| Formula | Space group | System | Functional | Remark | Result |
|---|---|---|---|---|---|
| beta-trisilicon tetranitride | - | titanium–carbon defect pair (Ti_Si–C_Si), μ_tot(q = 0) = 0 μB, μ_tot(q = -1) = 1 μB, q = 0 in a metastable atomic configuration | DFT-HSE06 | such energies were too low in their lab check | vertical photoluminescence energy for electron capture at charge 0 1.97 eV; vertical photoionization energy for electron emission from charge state -1 3.38 eV; vertical luminescence energy for valence-band hole capture, initial defect charge -1 2.39 eV; vertical photoionization energy for hole emission from charge state 0 3.79 eV |
| m-hafnium(IV) oxide | - | fluorine–barium defect pair (F_O–Ba_Hf), O site with 3 Hf ligands, mean bond length 2.08 Å, net spin moment 1 μB when the charge is +2 and 0 μB when it is +1 | DD-r2SCAN | such values missed their lab check | vertical photoluminescence energy for electron capture at charge +2 4.03 eV |
| bixbyite In2O3 | Ia-3 | C on O's site, net spin 0 μB at charge +6 and 1 μB at charge +5 | DFT-r2SCAN | it has rearranged away from the named sites; one charge is never the lowest (negative U); an unsure charge correction; the host also self-traps holes; such energies were too low in their lab check | vertical luminescence energy for valence-band hole capture, initial defect charge +5 0.12 eV |
| alpha-aluminum(III) oxide | - | vacancy–lanthanum defect pair (V_O–La_Al), net spin moment: 1 μB for charge +3, 0 μB for charge +2 | DFT-HSE06 | such energies were too low in their lab check | vertical photoluminescence energy for electron capture at charge +3 6.34 eV; vertical photoionization energy for hole emission from charge state +3 1.78 eV |
| monoclinic zirconium(IV) oxide | - | arsenic at the oxygen position, O site with 3 Zr ligands, mean bond length 2.09 Å, net spin moment 1 μB when the charge is +2 and 0 μB when it is +1 | HISS | it has rearranged away from the named sites; one charge is never the lowest (negative U); such values missed their lab check | vertical photoluminescence energy for electron capture at charge +2 1.87 eV; vertical photoionization energy for electron emission from charge state +1 4.00 eV |
| rutile (titanium(IV) oxide) | - | molybdenum at the titanium position, net spin moment: 1 μB for charge +1, 2 μB for charge 0 | DD-r2SCAN | depends on the cell's size; the host also self-traps holes; such values missed their lab check | vertical luminescence energy for valence-band hole capture, initial defect charge 0 1.64 eV; vertical photoionization energy for hole emission from charge state +1 3.35 eV |
| 4H-SiC | P63mc | Sc on Si's site next to a vacancy of C, on the hexagonal site of C and the quasi-cubic site of Si, net spin 0 μB at charge -1 and 1 μB at charge -2 | HISS | the spin is unsure; a lower electronic state was found; such values missed their lab check | vertical photoluminescence energy for electron capture at charge -1 0.14 eV; vertical photoionization energy for electron emission from charge state -2 1.22 eV; vertical luminescence energy for valence-band hole capture, initial defect charge -2 2.46 eV; vertical photoionization energy for hole emission from charge state -1 3.54 eV |
| gallium monoarsenide | - | gallium on the arsenic site, net spin moment: 3 μB for charge +1, 2 μB for charge 0 | DFT-HSE06 | the spin is unsure; such energies were too low in their lab check | vertical photoluminescence energy for electron capture at charge +1 0.96 eV; vertical photoionization energy for hole emission from charge state +1 0.39 eV |